{"compound": "tetragonal Pt2Si", "space_group": "I4/mmm", "system": "cleavage along the (001) plane, cut between atomic planes 1.49 Å apart, with Si outermost on one side and Pt on the other", "method": "r2SCAN meta-GGA", "traction at a rigid opening displacement of 0.15 Å [GPa]": 14.2, "traction at a rigid opening displacement of 0.3 Å [GPa]": 22.4, "traction at a rigid opening displacement of 0.45 Å [GPa]": 26.3, "traction at a rigid opening displacement of 0.6 Å [GPa]": 27.3, "traction at a rigid opening displacement of 0.8 Å [GPa]": 25.6, "traction at a rigid opening displacement of 1.05 Å [GPa]": 20.9}
{"compound": "tetragonal ZrO2", "space_group": "P42/nmc", "system": "cleavage along the (101) plane, tetragonal structure, cut between atomic planes 1.17 Å apart, with O outermost on both sides", "method": "r2SCAN meta-GGA", "traction at a rigid opening displacement of 1.05 Å [GPa]": 12.6, "traction at a rigid opening displacement of 1.4 Å [GPa]": 7.36, "traction at a rigid opening displacement of 1.9 Å [GPa]": 3.34, "traction at a rigid opening displacement of 2.6 Å [GPa]": 1.14, "traction at a rigid opening displacement of 3.6 Å [GPa]": 0.26}
{"compound": "trigonal SiO2", "space_group": "P3121", "system": "cleavage along the (01-11) plane, α-quartz structure, cut between atomic planes 0.94 Å apart, with O outermost on both sides", "method": "r2SCAN meta-GGA", "remark": "the indices depend on the axes' setting, which may be turned 180° about c from the usual one", "traction at a rigid opening displacement of 0.15 Å [GPa]": 30.1, "traction at a rigid opening displacement of 0.3 Å [GPa]": 42.4, "traction at a rigid opening displacement of 0.45 Å [GPa]": 45.4, "traction at a rigid opening displacement of 0.6 Å [GPa]": 43.7, "traction at a rigid opening displacement of 0.8 Å [GPa]": 38.3, "traction at a rigid opening displacement of 1.05 Å [GPa]": 30.4}
{"compound": "CdSe", "space_group": "F-43m", "system": "cleavage on the (111) plane, cut between atomic planes 2.65 Å apart, with Cd outermost on one side and Se on the other", "method": "r2SCAN meta-GGA", "traction at a rigid opening displacement of 0.15 Å [GPa]": 5.70, "traction at a rigid opening displacement of 0.3 Å [GPa]": 8.72, "traction at a rigid opening displacement of 0.45 Å [GPa]": 10.1, "traction at a rigid opening displacement of 0.6 Å [GPa]": 10.5, "traction at a rigid opening displacement of 0.8 Å [GPa]": 10.1, "traction at a rigid opening displacement of 1.05 Å [GPa]": 9.05}
{"compound": "ZrSi2", "space_group": "Cmcm", "system": "cleavage on the (001) plane, C49 structure, axes c < a < b, cut between atomic planes 1.83 Å apart, with Zr and Si outermost on both sides", "method": "r2SCAN meta-GGA", "traction at a rigid opening displacement of 0.15 Å [GPa]": 14.9, "traction at a rigid opening displacement of 0.3 Å [GPa]": 24.4, "traction at a rigid opening displacement of 0.45 Å [GPa]": 29.3, "traction at a rigid opening displacement of 0.55 Å [GPa]": 30.2, "traction at a rigid opening displacement of 0.6 Å [GPa]": 29.9, "traction at a rigid opening displacement of 0.8 Å [GPa]": 25.2}
{"compound": "cubic SrF2", "space_group": "Fm-3m", "system": "cleavage along the (110) plane, fluorite-type structure, cut between atomic planes 2.05 Å apart, with Sr and F outermost on both sides", "method": "r2SCAN meta-GGA", "traction at a rigid opening displacement of 0.15 Å [GPa]": 5.91, "traction at a rigid opening displacement of 0.3 Å [GPa]": 8.82, "traction at a rigid opening displacement of 0.45 Å [GPa]": 9.95, "traction at a rigid opening displacement of 0.52 Å [GPa]": 10.0, "traction at a rigid opening displacement of 0.6 Å [GPa]": 9.92, "traction at a rigid opening displacement of 0.8 Å [GPa]": 9.02}
{"compound": "cubic Cu", "space_group": "Fm-3m", "system": "decohesion at a (100) layer of lithium atoms substituting for copper, 3.92 Li per nm² or 1 per 4 primitive cells of the plane, neutral cell, cut between atomic planes 1.79 Å apart", "method": "r2SCAN meta-GGA", "traction at a rigid opening displacement of 0.25 Å [GPa]": 15.5, "traction at a rigid opening displacement of 0.45 Å [GPa]": 20.0, "traction at a rigid opening displacement of 0.6 Å [GPa]": 20.7, "traction at a rigid opening displacement of 0.65 Å [GPa]": 20.7, "traction at a rigid opening displacement of 0.9 Å [GPa]": 18.8, "traction at a rigid opening displacement of 1.4 Å [GPa]": 12.1}
{"compound": "monoclinic Ga2O3", "space_group": "C2/m", "system": "decohesion at a (100) layer of interstitial hydrogen atoms, β-gallia-type structure, axes b < c < a, β = 104°, 11.29 H per nm² or 2 per primitive cell of the plane, neutral cell, cut between atomic planes 1.83 Å apart, with O outermost on both sides", "method": "r2SCAN meta-GGA", "remark": "the guests' form in the crystal is probably only metastable", "traction at a rigid opening displacement of 0.25 Å [GPa]": 9.00, "traction at a rigid opening displacement of 0.4 Å [GPa]": 9.87, "traction at a rigid opening displacement of 0.45 Å [GPa]": 9.94, "traction at a rigid opening displacement of 0.65 Å [GPa]": 8.43, "traction at a rigid opening displacement of 0.9 Å [GPa]": 6.59, "traction at a rigid opening displacement of 1.4 Å [GPa]": 3.55}
{"compound": "cubic CoSi2", "space_group": "Fm-3m", "system": "decohesion at a (111) layer of arsenic atoms substituting for silicon, fluorite-type structure, 2.05 As per nm² or 1 per 4 primitive cells of the plane, neutral cell, cut between atomic planes 1.53 Å apart, with Si outermost on both sides", "method": "r2SCAN meta-GGA", "traction at a rigid opening displacement of 2.2 Å [GPa]": 1.73}
{"compound": "cubic SiC", "space_group": "F-43m", "system": "cleavage along the (100) plane, cut between atomic planes 1.09 Å apart, with Si outermost on one side and C on the other", "method": "r2SCAN meta-GGA", "traction at a rigid opening displacement of 1.05 Å [GPa]": 65.7, "traction at a rigid opening displacement of 1.4 Å [GPa]": 35.5, "traction at a rigid opening displacement of 1.9 Å [GPa]": 9.43, "traction at a rigid opening displacement of 2.6 Å [GPa]": 2.77, "traction at a rigid opening displacement of 3.6 Å [GPa]": 0.56}
{"compound": "hexagonal WC", "space_group": "P-6m2", "system": "cleavage along the (01-12) plane, WC-type structure, cut between atomic planes 0.41 Å apart, with C outermost on one side and W on the other", "method": "r2SCAN meta-GGA", "remark": "r2SCAN probably overstates the clean faces' magnetism", "traction at a rigid opening displacement of 1.05 Å [GPa]": 57.2, "traction at a rigid opening displacement of 1.4 Å [GPa]": 33.5, "traction at a rigid opening displacement of 1.9 Å [GPa]": 14.8, "traction at a rigid opening displacement of 2.6 Å [GPa]": 5.58, "traction at a rigid opening displacement of 3.6 Å [GPa]": 1.42}
{"compound": "cubic TiN", "space_group": "Fm-3m", "system": "decohesion at a (100) layer of ruthenium atoms substituting for titanium, 2.79 Ru per nm² or 1 per 4 primitive cells of the plane, neutral cell, cut between atomic planes 2.12 Å apart, with Ti and N outermost on both sides", "method": "r2SCAN meta-GGA", "traction at a rigid opening displacement of 2.2 Å [GPa]": 2.50}
{"compound": "hexagonal Si", "space_group": "P63/mmc", "system": "cleavage along the (0001) plane, hexagonal-diamond structure, cut between atomic planes 2.37 Å apart", "method": "r2SCAN meta-GGA", "traction at a rigid opening displacement of 1.4 Å [GPa]": 15.4, "traction at a rigid opening displacement of 1.9 Å [GPa]": 4.78, "traction at a rigid opening displacement of 2.6 Å [GPa]": 1.22, "traction at a rigid opening displacement of 3.6 Å [GPa]": 0.18}
{"compound": "MgO", "space_group": "Fm-3m", "system": "cleavage on the (111) plane, cut between atomic planes 1.21 Å apart, with O outermost on one side and Mg on the other", "method": "r2SCAN meta-GGA", "traction at a rigid opening displacement of 0.15 Å [GPa]": 32.5, "traction at a rigid opening displacement of 0.3 Å [GPa]": 56.8, "traction at a rigid opening displacement of 0.45 Å [GPa]": 73.3, "traction at a rigid opening displacement of 0.6 Å [GPa]": 83.1, "traction at a rigid opening displacement of 0.8 Å [GPa]": 87.2, "traction at a rigid opening displacement of 1.05 Å [GPa]": 80.1}
{"compound": "orthorhombic PdSi", "space_group": "Pnma", "system": "cleavage along the (101) plane, MnP-type structure, axes b < a < c, cut between atomic planes 0.85 Å apart, with Si outermost on both sides", "method": "r2SCAN meta-GGA", "traction at a rigid opening displacement of 0.15 Å [GPa]": 13.1, "traction at a rigid opening displacement of 0.3 Å [GPa]": 20.5, "traction at a rigid opening displacement of 0.45 Å [GPa]": 24.0, "traction at a rigid opening displacement of 0.6 Å [GPa]": 24.9, "traction at a rigid opening displacement of 0.8 Å [GPa]": 22.9, "traction at a rigid opening displacement of 1.05 Å [GPa]": 17.6}